Simulation summary

With DFT (r2SCAN), we obtain for GaS (space group #166) (-1% uniaxial strain along [1-100]) (remark: doubtful: it includes the strain energy of another functional's geometry) a strain energy per atom of 0.761 meV atom⁻¹.

With PET-OMAD-S+D3(BJ) (machine-learned potential), we obtain for W2Mo2S3Se5 (space group #156) (-0.8% biaxial strain in the (0001) plane) a strain energy per atom of 1.954 meV atom⁻¹ and a mean in-plane normal stress in the tension-positive convention of -2.224 GPa.

With Stillinger-Weber (force field), we obtain for 15R-ZnS (-0.5% uniaxial strain along [1-100]) a strain energy per atom of 0.099 meV atom⁻¹ and a σ (uniaxial, tension positive) of -0.323 GPa.

Calculations on In2GaSb3 (space group #9) (-0.5% biaxial strain in the (010) plane) with DFT (PBE) yield a strain energy per atom of 0.411 meV atom⁻¹ and a mean in-plane normal stress in the tension-positive convention of -0.380 GPa.